Calculated properties

Calculations on TiNb3PS5 in P21 (double counting: fixed, bands: pbesol, kelvin: 600) with PBEsol+DMFT at 600 K with a fixed double counting yield a magnetic-ion character at the poorer band edge in DMFT, set to 0 if gapless or if a wide band determines the gap of 0.00 %. Calculations on Cs<sub>6</sub>Ti<sub>7</sub>Te<sub>14</sub> in R-3, no. 148 (double counting: fixed, bands: r2scan, kelvin: 600) with r2SCAN+DMFT at 600 K with a fixed double counting yield a magnetic-ion character at the poorer band edge in DMFT, set to 0 if gapless or if a wide band determines the gap of 0.00 %. With r2SCAN+DMFT at 600 K with a fixed double counting, we obtain for SrCoPdAs<sub>2</sub> in I-4m2, no. 119 (double counting: fixed, bands: r2scan, kelvin: 600) a magnetic-ion character at the poorer band edge in DMFT, set to 0 if gapless or if a wide band determines the gap of 0.00 %. With r2SCAN+DMFT at 600 K, we obtain for CrNb6O7 in R-3 (double counting: following, bands: r2scan, kelvin: 600) a magnetic-ion character at the poorer band edge in DMFT, set to 0 if gapless or if a wide band determines the gap of 0.00 %.